Simulation summary

Task: estimate the HSE06 result for an O vacancy near the interface of amorphous SiO2 on amorphous InGaZnO4 (1.6 Å into the amorphous SiO2 from interface 1) (remark: one site in one model; one charge is only metastable; a nearby site is lower; a lower state of another sort isn't counted; this method missed its lab check).
Answer: ε(+2/+1) − E_VBM, a-InGaZnO4 5.02 eV